First-principles data

We ran r²SCAN on ReNb (111) (space group #65) and found that its electron work function is 4.5 eV. When Ag3Sb4Te8 (11-2) (space group #12) is calculated with r2SCAN+rVV10, the specific surface energy is 0.4 J/m2. When AgS2 (space group Pa-3) is calculated with HSE06, the total magnetic moment per atom is 0.0 μB/atom. When AlTa3C2 MAX phase is calculated with r2SCAN, harmonic, the r2SCAN frequency of the lowest optical mode at Γ (negative values denote imaginary frequencies) is 50 cm^-1, the maximum Γ-point phonon frequency ω_max (r²SCAN, no non-analytic term correction) is 698 cm^-1, the r2SCAN frequency of the softest cell-doubling mode (imaginary shown as negative) is 32 cm^-1, the most negative vibrational frequency with the r2SCAN meta-GGA (0 if all frequencies are real) is 0 cm^-1, the r²SCAN maximum phonon frequency ω_max is 703 cm^-1 and the average phonon frequency (r2SCAN) is 339 cm^-1. When YAlO3 (space group P63cm) (no spin) is calculated with r2SCAN+rVV10, the crystallographic density D_x is 4.70 g/cm^3 and the E_coh per atom is 6.91 eV atom⁻¹. Measurements on YAlO3 (orthorhombic, Pnma) find a density of 5.35 g/cm³ (single crystal, undoped). We ran r²SCAN on Sn2Ag3Ge3P6 (space group #217) and found that its crystallographic density D_x is 5.47 g/cm^3, its E_hull (compound itself excluded from the hull) is -12 meV per atom and its E_coh per atom is 3.43 eV atom⁻¹. We ran r2SCAN+rVV10 on Al5C3N (space group #186) and found that its crystallographic density D_x is 3.03 g/cm^3, its E_hull (compound itself excluded from the hull) is 55 meV per atom and its E_coh per atom is 5.68 eV atom⁻¹. Experiment gives it a density of 3.039 g/cm³ (X-ray density, X-ray diffraction). When CaIrO3 (space group Pnma) is calculated with r²SCAN, the elastic shear modulus is 71 GPa and the elastic modulus (E) is 191 GPa. We ran r2SCAN, against HSE06's band edges on an interstitial fluorine atom (F(i)) in CaIrO3-type magnesium metagermanate and found that its donor level below the CBM is 1.73 eV, its defect acceptor level above the valence band edge is 3.00 eV and its deepest defect level measured from the nearest band edge is 1.73 eV. We ran r²SCAN on the (10-11) surface of Mg3Pd3Zn2 (space group R3m) and found that its specific surface energy is 1.1 J/m2. We ran r2SCAN+rVV10 on AgPtPS2 (space group Cmc21) and found that its average volume per atom is 18 Å^3/atom. When CsNdZnTe3 (space group Cmcm) is calculated with DD-RSH-CAM (remark: 4f levels left out), the offset of the lowest direct gap above the band gap calculated with DD-RSH-CAM is 0.06 eV. We ran r²SCAN on Al12Sr7RaO24Se2 (01-12) (space group #160) (remark: may be polar) and found that its specific surface energy is 1.2 J/m2. When K2P2S6 (space group Immm) is calculated with r²SCAN, the average volume per atom is 27 Å^3/atom. We ran r2SCAN+U on MnBaB2O5 (space group #14) and found that its elastic shear modulus is 34 GPa and its elastic modulus (E) is 89 GPa. When ReNi2 (space group Immm) is calculated with r²SCAN, the crystallographic density D_x is 14.28 g/cm^3, the E_hull (compound itself excluded from the hull) is 61 meV per atom, the E_coh per atom is 5.61 eV atom⁻¹ and the D(E_F) is 0.42 per eV per atom.